- B2 AlRu (Pm3̄m, No. 221), Hg_Al defect, 1 in 16: DFT-LDA density of states within about 0.4 eV of the Fermi level 0.736 states/eV per atom